Computed values

Pt3ZrGe4 (Pm) was studied in optPBE-vdW, where its calculated energy gap equals 0.00 eV. Al3Ga2AsSb4 (Cm) (-2% axial strain in the [010] direction) was studied in sX-LDA, where its calculated energy gap equals 0.78 eV. Ag2Ge4O9 (Pca21) was studied in GGA-PBEsol, where its calculated energy gap equals 0.79 eV. Within GW (G0W0@HSE06), Ge2SeTe (Pmn21) ((010) plane strained biaxially by +2.4%) is found to have a calculated energy gap of 1.20 eV.